Simulation summary

r²SCAN gives hexagonal HfBe2 (space group P6/mmm) a Hf 5d contribution to N(E_F) in states per eV per Hf atom of 0.85. r²SCAN predicts that Ba3Pt2Ga2 (space group Immm) has a Ba 5d contribution to N(E_F) in states per eV per Ba atom of 0.56, a Pt 5d contribution to N(E_F) in states per eV per Pt atom of 0.21, a Ga 4s contribution to N(E_F) in states per eV per Ga atom of 0.048 and a Ga 4p contribution to N(E_F) in states per eV per Ga atom of 0.65. r²SCAN gives tetragonal Sr2MgGa3Sn4 (space group P-4m2) a Sr 4d contribution to N(E_F) in states per eV per Sr atom of 0.17, a Ga 4s contribution to N(E_F) in states per eV per Ga atom of 0.12, a Ga 4p contribution to N(E_F) in states per eV per Ga atom of 0.19, a Sn 5s contribution to N(E_F) in states per eV per Sn atom of 0.066 and a Sn 5p contribution to N(E_F) in states per eV per Sn atom of 0.26. r²SCAN predicts that hexagonal Ba4Sr3 (space group P6/mmm) has a Ba 5d contribution to N(E_F) in states per eV per Ba atom of 0.64 and a Sr 4d contribution to N(E_F) in states per eV per Sr atom of 0.73. r²SCAN gives tetragonal La5Pt2Sb (space group I4/mcm) a La 5d contribution to N(E_F) in states per eV per La atom of 0.93, a La 4f contribution to N(E_F) in states per eV per La atom of 0.10, a Pt 5d contribution to N(E_F) in states per eV per Pt atom of 0.15, a Sb 5s contribution to N(E_F) in states per eV per Sb atom of 0.030 and a Sb 5p contribution to N(E_F) in states per eV per Sb atom of 0.18. r²SCAN predicts that monoclinic Nb2PdSn (space group P21/m) has a Nb 4d contribution to N(E_F) in states per eV per Nb atom of 0.68, a Pd 4d contribution to N(E_F) in states per eV per Pd atom of 0.21, a Sn 5s contribution to N(E_F) in states per eV per Sn atom of 0.076 and a Sn 5p contribution to N(E_F) in states per eV per Sn atom of 0.28. r²SCAN gives tetragonal LaIr2GaSn (space group P4/nmm) a La 5d contribution to N(E_F) in states per eV per La atom of 0.87, a La 4f contribution to N(E_F) in states per eV per La atom of 0.12, an Ir 5d contribution to N(E_F) in states per eV per Ir atom of 0.50, a Ga 4s contribution to N(E_F) in states per eV per Ga atom of 0.053, a Ga 4p contribution to N(E_F) in states per eV per Ga atom of 0.73 and a Sn 5s contribution to N(E_F) in states per eV per Sn atom of 0.061. r²SCAN predicts that orthorhombic Zr3NiS (space group Pnma) has a Zr 4d contribution to N(E_F) in states per eV per Zr atom of 0.92, a Ni 3d contribution to N(E_F) in states per eV per Ni atom of 0.45 and a S 3p contribution to N(E_F) in states per eV per S atom of 0.053. r²SCAN gives ErGa2 (space group P6/mmm) an Er 5d contribution to N(E_F) in states per eV per Er atom of 0.66, a Ga 4s contribution to N(E_F) in states per eV per Ga atom of 0.012 and a Ga 4p contribution to N(E_F) in states per eV per Ga atom of 0.16. r²SCAN gives monoclinic La6Rh2N (space group P21/c) a La 5d contribution to N(E_F) in states per eV per La atom of 0.92, a La 4f contribution to N(E_F) in states per eV per La atom of 0.081, a Rh 4d contribution to N(E_F) in states per eV per Rh atom of 0.29 and a N 2p contribution to N(E_F) in states per eV per N atom of 0.11. r²SCAN gives orthorhombic La2In3Sn3 (space group Pmmm) a La 5d contribution to N(E_F) in states per eV per La atom of 0.43, a La 4f contribution to N(E_F) in states per eV per La atom of 0.14, an In 5s contribution to N(E_F) in states per eV per In atom of 0.10, an In 5p contribution to N(E_F) in states per eV per In atom of 0.31, a Sn 5s contribution to N(E_F) in states per eV per Sn atom of 0.058 and a Sn 5p contribution to N(E_F) in states per eV per Sn atom of 0.35. r²SCAN gives orthorhombic Ni4AlSi (space group Pmc21) a Ni 3d contribution to N(E_F) in states per eV per Ni atom of 0.38, an Al 3p contribution to N(E_F) in states per eV per Al atom of 0.18 and a Si 3p contribution to N(E_F) in states per eV per Si atom of 0.18.